First-principles data

r2SCAN+rVV10 run on I-covered Rh(111) at a coverage of 12.1 I atoms/nm², starting from the clean surface, surface unit cell of 0.75 nm² (remark: a rebuilt layer, which a real surface needn't reach; r2SCAN+rVV10's magnetism here may be an artefact) finished: mean Bader charge (added I bonded to 1 Rh) = -0.23 e, mean I-Rh bond length (added I bonded to 1 Rh) = 2.647 Å
r2SCAN molecular dynamics run on bare bixbyite Y2O3(111), recoil ejection of O from the surface, kick along the outward normal to the O atom, which has 3 O-Y bonds to the surface and is outermost, 1.94 nm² cell at 0 K, one trajectory after a recoil of 10.19 eV finished: gain in potential energy (at 4.94 fs) = 1.11 eV, gain in potential energy (at 10.41 fs) = 3.50 eV, gain in potential energy (at 15.8 fs) = 5.50 eV, gain in potential energy (at 23.86 fs) = 7.09 eV, gain in potential energy (at 33.86 fs) = 7.94 eV, gain in potential energy (at 43.33 fs) = 8.30 eV
r2SCAN+rVV10 run on H-terminated Si(110) (one H per surface Si atom), etch step (*Si)(*SiH)2Si• + HBr(g) → (*Si)(*SiH)2SiBr + H(g) (the dangling bond taking Br from HBr), 1.25 nm² supercell finished: change in the cell's outward dipole (after the step, with any gaseous product gone, from the surface before the step) = -0.11 e Å
r2SCAN run on TiAl (P4/mmm, No. 123), L1_0 phase strained along the normal of (100) with the in-plane dimensions held fixed (remark: run without spin, though a magnetic state lies lower at the highest stress) finished: volume change (at 1.2% tensile strain) = 1.2 %, volume change (at 3% tensile strain) = 3.0 %, volume change (at 6% tensile strain) = 6.0 %, volume change (at 9% tensile strain) = 9.0 %, volume change (at 12% tensile strain) = 12.0 %, volume change (at 15% tensile strain) = 15.0 %